Simulation summary

Formula & Case & Theory & Remark & log10 of the ratio of the uptake rate on H-terminated Si to that on SiO2 at 250 °C & log10 of the ratio of the uptake rate on H-terminated Si to that on SiO2 at 350 °C \\
\hline
Si(100)-(2×1) with H-Si-Si-H dimers versus OH-terminated amorphous SiO2 (4.1 groups/nm²) & initial uptake of bis(acetylacetonato)dicarbonylruthenium with no inhibitor, 10 Pa precursor partial pressure & transition-state theory on optB88-vdW//r2SCAN+rVV10 (no better than guessing on published processes) & r2SCAN+rVV10 missed its lab check on sticking probabilities; first steps on ideal surfaces, not a film's selectivity; one patch of a glass that a learned potential made; the slab has a lower form; this approach missed its lab check on selectivity; uptake on H-terminated Si may be too low; uptake on SiO2 is rough & -3.2 & -3.0 \\